crystal	system	functional	remark	Huang-Rhys parameter for charge state -1, from the relaxed geometry of charge state -2	effective vibrational energy ħΩ of the charge -1 state along the -1/-2 configuration coordinate [meV]	Huang-Rhys parameter for charge state -2, from the relaxed geometry of charge state -1	effective vibrational energy ħΩ of the charge -2 state along the -1/-2 configuration coordinate [meV]	emission FWHM at 0 K for electron capture in charge state -1 [eV]	FWHM at 0 K of the luminescence from hole capture by a centre of charge -2 [eV]
alpha-quartz SiO2	Sn-Mg pair (Sn_Si–Mg_Si), net spin moment: 1 μB for charge -1, 0 μB for charge -2, metastable defect configuration for charge -2	DD-r2SCAN	one vibration describes it poorly; such values missed their lab check	74	16	120	12	0.55	0.51